First-principles data

r2SCAN+rVV10 run on hexagonal Nb1 P1 S4 (P-6m2, hexagonal) finished: average DOS within approximately ±0.2 eV of the Fermi level = 0.577 states/eV per atom
DFT-PBE run on tetragonal Hf1 N2 Nb1 (P4/mmm, tetragonal) finished: average DOS within approximately ±0.2 eV of the Fermi level = 0.427 states/eV per atom, average Fermi velocity = 8.572 10⁵ m/s